| compound | space group | case | method | remark | result |
|---|---|---|---|---|---|
| Cd2 Cu1 Ga1 Te4 | Pmn2$_{1}$ | - | HSE | doubtful | extinction coefficient k at 589 nm 0.311 |
| La1 O6 Sn2 Ta1 | Fm-3m | - | SCAN | doubtful | extinction coefficient k at 589 nm 0.191 |
| Al5 Co2 Ru3 | P2/m | - | GGA-PBEsol | doubtful: two programs disagree under PBEsol | extinction coefficient k at 589 nm 2.704 |
| Cd3 Mg1 Se2 Te2 | Cmm2 | - | r²SCAN | doubtful | extinction coefficient k at 589 nm 0.247 |
| CuCd2GaS4 | Pmn21 | - | GW (G0W0 from r2SCAN) | doubtful | extinction coefficient k at 589 nm 0.262 |
| As1 Ga1 In2 P2 | Immm | at 15 GPa | r²SCAN | doubtful | extinction coefficient k at 589 nm 0.996 |
| Ga3 Nb1 Ta4 | I4/mmm | - | SG4 | doubtful | extinction coefficient k at 589 nm 3.512 |
| Ga3 In1 P1 Sb3 | Amm2 | (100)-plane biaxial strain: -1.5% | PBE0 | doubtful | extinction coefficient k at 589 nm 0.189 |
| CuCd2GaSe4 | Pmn21 | - | M11 | doubtful | extinction coefficient k at 589 nm 0.000 |
| AlSn2TaO6 | Fm-3m | - | HSE | doubtful | extinction coefficient k at 589 nm 0.000 |
| Co1 Ir1 Ru1 | Pmm2 | - | r²SCAN | doubtful: two programs disagree under PBEsol | extinction coefficient k at 589 nm 5.746; extinction coefficient k at 193 nm 2.174 |
| Hf2 Pt3 Si4 | P-3m1 | - | r²SCAN | doubtful: two programs disagree under PBEsol | extinction coefficient k at 589 nm 2.111; real part of the complex refractive index at 193 nm 2.115 |
| Pb4 S1 Se2 Te1 | Cccm | - | LDA | doubtful | extinction coefficient k at 589 nm 3.949 |
| Al1 Ga3 In4 Sb8 | P-4m2 | - | TASK | doubtful | extinction coefficient k at 589 nm 0.722; real part of the complex refractive index at 193 nm 1.241 |
| Sb1 Sc3 Se2 Te4 | Pm | - | BEEF-vdW | doubtful | extinction coefficient k at 589 nm 1.995 |
| Al1 As3 Ga4 P2 | Imm2 | (010)-plane biaxial strain: +2.4%, cell clamped out of plane | HSE | doubtful | extinction coefficient k at 589 nm 0.049 |
| Cd1 Li4 N2 | C2/m | (0001)-plane biaxial strain: -2.4% | HSE | doubtful | extinction coefficient k at 589 nm 0.001 |
| Ag2 Hg1 S2 Se2 Sn1 | Fmm2 | - | B3PW91 | doubtful | extinction coefficient k at 589 nm 0.441 |
| Hg2ZnSeTe2 | P3m1 | at 6 GPa | r²SCAN | doubtful: two programs disagree under PBEsol | extinction coefficient k at 589 nm 0.840 |
| tetragonal dichromium boride | - | +2% axial strain in the [001] direction | GGA-PBEsol | doubtful: two programs disagree under PBEsol | extinction coefficient k at 589 nm 3.812 |
| TaGe2 | Pnma | - | r²SCAN | doubtful: two programs disagree under PBEsol | extinction coefficient k at 589 nm 1.511 |
| Hf1 Pt1 S3 Se3 Zr1 | Cm | - | r2SCAN+D3(BJ) | doubtful | extinction coefficient k at 589 nm 1.281 |
| Ag4 C4 N4 S1 Te3 | Pm | (001)-plane biaxial strain: +1.5% | r²SCAN | doubtful | extinction coefficient k at 589 nm 0.043 |
| Cu1 Ni1 Rh8 | P4/mmm | - | GGA-PBEsol | doubtful: two programs disagree under PBEsol | extinction coefficient k at 589 nm 5.740 |
| Co3 Ni2 Pd1 Pt2 | Pmmm | +2.4% axial strain in the [001] direction | r²SCAN | doubtful: two programs disagree under PBEsol | extinction coefficient k at 589 nm 4.549 |
| Mo1 O12 W3 | I4mm | +2.4% strain along [100], no Poisson relaxation | TASK | doubtful | extinction coefficient k at 589 nm 0.273 |
| In6 N1 Sb5 | Pmmm | - | r²SCAN | doubtful | extinction coefficient k at 589 nm 5.175 |
| As1 Bi1 Ca2 O1 Sr2 | I4mm | (110)-plane biaxial strain: +3%, cell clamped out of plane | HSE | doubtful | extinction coefficient k at 589 nm 0.190 |
| Hf4CdC2As | P-6m2 | - | GGA-PBEsol | doubtful: two programs disagree under PBEsol | extinction coefficient k at 589 nm 2.558 |
| SrCu2GeSe4 | P3221 | - | r²SCAN | doubtful: two programs disagree under PBEsol | extinction coefficient k at 589 nm 1.213 |
| As4 S3 Se2 | C2/c | -3.6% axial strain in the [100] direction | MGGAC | doubtful | extinction coefficient k at 589 nm 0.375 |
| Cd1 Pb3 Se4 | I4/mmm | - | GW (G0W0 from r2SCAN) | doubtful | extinction coefficient k at 589 nm 0.685 |